Computed values

## GaZn2AuCa (I4mm)
PET-OMat-S (machine-learned potential) results
lowest optical phonon at the zone centre (negative if imaginary): 55.48 cm⁻¹

## FeB-type titanium monosilicide (Pnma), +4.5% shear strain between [010] and [001]
PBEsol results
density of states within about 0.2 eV of the Fermi level: 0.305 states/eV per atom
energy relative to the unstrained cell: 9.068 meV/atom
shear stress: 4.421 GPa

## Al2NaKGe2 (P4mm), at 4 GPa
PBEsol results
change in volume: -10.12 %

## TiNi6Pb (P4/mmm)
WC results
density of states within about 0.2 eV of the Fermi level: 0.430 states/eV per atom

## Ni6PtW (P4/mmm)
PBEsol results
formation energy: -0.1 eV per atom

## ScPt2Ga7 (I4/mmm)
MS2 results
remark: doubtful: it includes the strain energy of another functional's geometry
formation energy: -0.6 eV per atom

## GaRh (P2_13), +2% biaxial strain in the (001) plane
PET-MAD-S 1.6 (machine-learned potential) results
energy relative to the unstrained cell: 7.417 meV/atom
mean in-plane stress, positive in tension: 4.080 GPa

## CoCeGeH (P4/nmm)
r²SCAN results
remark: doubtful: the average over energy may be far from the value at the Fermi level itself, and can even change the other way
density of states within about 0.2 eV of the Fermi level: 0.955 states/eV per atom

## V2ZrC2 (R-3m)
PET-OMAD-S (machine-learned potential) results
remark: without LO-TO splitting
highest zone-center phonon frequency: 632 cm⁻¹

## PtLa2 (Pnma)
vdW-DF2 results
density of states within about 0.4 eV of the Fermi level: 1.052 states/eV per atom

## MgGeF6 (P-31c)
PBEsol results
onset of strong absorption (10 per μm): 6.569 eV
reflectance at 589 nm: 3.622 %
refractive index at 589 nm: 1.470
extinction coefficient at 589 nm: 0.000
refractive index at 193 nm: 1.681
extinction coefficient at 193 nm: 0.134

## PbFeHf2 (Cmcm)
HSE06 results
calculated band gap: 0.0 eV

## Co7Ti2 (Fmmm)
PBEsol results
volume: 11 Å³ per atom

## Be2Zn3Se3Te2 (R3m), at 1 GPa
r²SCAN results
hole mass (harmonic mean over directions): 0.329 m_e

## Ga2Cd2O5 (R3m)
MACE-MPA-0 (machine-learned potential) results
shear modulus (Hill average): 22.91 GPa
Young's modulus (Hill average): 64.84 GPa
elastic constant C11: 149.2 GPa
elastic constant C12: 123.0 GPa
elastic constant C13: 92.63 GPa
elastic constant C33: 246.1 GPa

## MgHf2Pt4Zn (R-3m)
MACE-MPA-0 (machine-learned potential) results
formation energy: -0.9 eV per atom